Computed values

Task: estimate the r²SCAN+rVV10 shifted to the HSE06 gap result for orthorhombic NaAgPbBr4 in Imma.
Answer: n_∞ 2.01, ε_∞ 4.03, real part of the complex refractive index at 589 nm 2.08, long-wavelength birefringence 0.037, optical birefringence at 589 nm 0.038 and Abbe number V_d 17

Q: What does r²SCAN+rVV10 shifted to the HSE06 gap give for monoclinic C14H10CdN6O6 in C2/c?
A: The n_∞ is 1.82, the ε_∞ is 3.32, the real part of the complex refractive index at 589 nm is 1.91, the long-wavelength birefringence is 0.378, the optical birefringence at 589 nm is 0.478 and the Abbe number V_d is 11.

Task: estimate the r²SCAN+rVV10 shifted to the HSE06 gap result for rhombohedral Na3Ag3Sb2 in R-3m.
Answer: n_∞ 3.77, ε_∞ 14.2, real part of the complex refractive index at 589 nm 4.48, long-wavelength birefringence 0.001, optical birefringence at 589 nm 1.411 and threshold energy for direct absorption of 1 per micrometer 0.96 eV

Task: estimate the r²SCAN+rVV10 shifted to the HSE06 gap result for trigonal Cs2TlSb2Cl9 in P-3m1.
Answer: n_∞ 2.06, ε_∞ 4.25, real part of the complex refractive index at 589 nm 2.20, long-wavelength birefringence 0.008, optical birefringence at 589 nm 0.017 and Abbe number V_d 8.4

Task: estimate the r²SCAN+U shifted to the HSE06 gap result for Na2Co(HPO3)2 in P212121.
Answer: n_∞ 1.61, ε_∞ 2.60, real part of the complex refractive index at 589 nm 1.63, long-wavelength birefringence 0.009, optical birefringence at 589 nm 0.009 and Abbe number V_d 59

Q: What does r²SCAN+rVV10 shifted to the HSE06 gap give for rhombohedral NaLaTeS in R-3m?
A: The n_∞ is 2.35, the ε_∞ is 5.54, the real part of the complex refractive index at 589 nm is 2.51, the long-wavelength birefringence is 0.008, the optical birefringence at 589 nm is 0.016 and the Abbe number V_d is 12.

Q: What does r²SCAN+rVV10 shifted to the HSE06 gap give for triclinic C8H21NO3Se in P-1?
A: The n_∞ is 1.62, the ε_∞ is 2.63, the real part of the complex refractive index at 589 nm is 1.64, the long-wavelength birefringence is 0.069, the optical birefringence at 589 nm is 0.073 and the Abbe number V_d is 56.

Task: estimate the r²SCAN+rVV10 shifted to the HSE06 gap result for monoclinic Cu2Al2Te3S in C2.
Answer: n_∞ 2.75, ε_∞ 7.57, real part of the complex refractive index at 589 nm 3.04, long-wavelength birefringence 0.017, optical birefringence at 589 nm 0.047 and threshold energy for direct absorption of 1 per micrometer 2.31 eV

Q: What does r²SCAN shifted to the HSE06 gap give for monoclinic Ag2GeS3 in Cc?
A: The n_∞ is 2.62, the ε_∞ is 6.87, the real part of the complex refractive index at 589 nm is 2.95, the long-wavelength birefringence is 0.066, the optical birefringence at 589 nm is 0.208 and the threshold energy for direct absorption of 1 per micrometer is 1.66 eV.

Task: estimate the r²SCAN+rVV10 shifted to the HSE06 gap result for orthorhombic Hg3Nb2(SO4)F10 in Fdd2.
Answer: n_∞ 1.92, ε_∞ 3.67, real part of the complex refractive index at 589 nm 2.02, long-wavelength birefringence 0.221, optical birefringence at 589 nm 0.317 and Abbe number V_d 10

Task: estimate the r²SCAN+U shifted to the HSE06 gap result for Mg2InWO6 in P1.
Answer: n_∞ 2.12, ε_∞ 4.49, real part of the complex refractive index at 589 nm 2.13, long-wavelength birefringence 0.053, optical birefringence at 589 nm 0.197 and threshold energy for direct absorption of 1 per micrometer 1.70 eV

Task: estimate the r²SCAN+rVV10 shifted to the HSE06 gap result for triclinic C15H20ClNO3 in P-1.
Answer: n_∞ 1.72, ε_∞ 2.95, real part of the complex refractive index at 589 nm 1.75, long-wavelength birefringence 0.212, optical birefringence at 589 nm 0.242 and Abbe number V_d 29

Q: What does r²SCAN+rVV10 shifted to the HSE06 gap give for monoclinic C2H12MoN6O4 in P2_1/m?
A: The n_∞ is 1.71, the ε_∞ is 2.92, the real part of the complex refractive index at 589 nm is 1.73, the long-wavelength birefringence is 0.093, the optical birefringence at 589 nm is 0.098 and the Abbe number V_d is 38.

Task: estimate the r²SCAN+rVV10 shifted to the HSE06 gap result for orthorhombic CsK2CdCl5 in Immm.
Answer: n_∞ 1.64, ε_∞ 2.70, real part of the complex refractive index at 589 nm 1.66, long-wavelength birefringence 0.014, optical birefringence at 589 nm 0.015 and Abbe number V_d 43

Q: What does r²SCAN shifted to the HSE06 gap give for orthorhombic CmVS3 in Pnma?
A: The n_∞ is 3.42, the ε_∞ is 11.7, the real part of the complex refractive index at 589 nm is 3.31, the long-wavelength birefringence is 0.219, the optical birefringence at 589 nm is 0.894 and the threshold energy for direct absorption of 1 per micrometer is 0.89 eV.

Task: estimate the r²SCAN shifted to the HSE06 gap result for monoclinic Sr2CuRuO6 in C2/m.
Answer: n_∞ 3.43, ε_∞ 11.8, real part of the complex refractive index at 589 nm 2.71, long-wavelength birefringence 0.401, optical birefringence at 589 nm 1.575 and threshold energy for direct absorption of 1 per micrometer 1.42 eV

Q: What does r²SCAN shifted to the HSE06 gap give for monoclinic RbRh(PO4)2 in C2/m?
A: The n_∞ is 2.82, the ε_∞ is 7.94, the real part of the complex refractive index at 589 nm is 0.79, the long-wavelength birefringence is 0.829, the optical birefringence at 589 nm is 0.637 and the threshold energy for direct absorption of 1 per micrometer is 1.09 eV.

Task: estimate the r²SCAN shifted to the HSE06 gap result for orthorhombic K2FeC4O4 in Fddd.
Answer: n_∞ 1.89, ε_∞ 3.57, real part of the complex refractive index at 589 nm 1.97, long-wavelength birefringence 0.199, optical birefringence at 589 nm 0.229 and Abbe number V_d 16

Task: estimate the r²SCAN+rVV10 shifted to the HSE06 gap result for Cs2AcScTe4 in P2/m.
Answer: n_∞ 2.47, ε_∞ 6.12, real part of the complex refractive index at 589 nm 2.86, long-wavelength birefringence 0.142, optical birefringence at 589 nm 0.320 and threshold energy for direct absorption of 1 per micrometer 2.35 eV

Task: estimate the r²SCAN+rVV10 shifted to the HSE06 gap result for monoclinic In3ZrCl7 in Cm.
Answer: n_∞ 2.10, ε_∞ 4.43, real part of the complex refractive index at 589 nm 2.27, long-wavelength birefringence 0.178, optical birefringence at 589 nm 0.273 and threshold energy for direct absorption of 1 per micrometer 2.62 eV

Q: What does r²SCAN+rVV10 shifted to the HSE06 gap give for tetragonal Fr2NbOCl5 in I4mm?
A: The n_∞ is 1.82, the ε_∞ is 3.30, the real part of the complex refractive index at 589 nm is 1.86, the long-wavelength birefringence is 0.025, the optical birefringence at 589 nm is 0.044 and the Abbe number V_d is 24.

Q: What does r²SCAN+rVV10 shifted to the HSE06 gap give for C11H12Cl3N2O2PS in P-1?
A: The n_∞ is 1.77, the ε_∞ is 3.13, the real part of the complex refractive index at 589 nm is 1.81, the long-wavelength birefringence is 0.199, the optical birefringence at 589 nm is 0.229 and the Abbe number V_d is 25.

Q: What does r²SCAN shifted to the HSE06 gap give for monoclinic Y5As2O10Cl in C2/m?
A: The n_∞ is 1.99, the ε_∞ is 3.96, the real part of the complex refractive index at 589 nm is 2.03, the long-wavelength birefringence is 0.077, the optical birefringence at 589 nm is 0.084 and the Abbe number V_d is 33.

Q: What does r²SCAN shifted to the HSE06 gap give for triclinic BaPd(IO3)4 in P1?
A: The n_∞ is 1.96, the ε_∞ is 3.85, the real part of the complex refractive index at 589 nm is 2.01, the long-wavelength birefringence is 0.170, the optical birefringence at 589 nm is 0.190 and the Abbe number V_d is 27.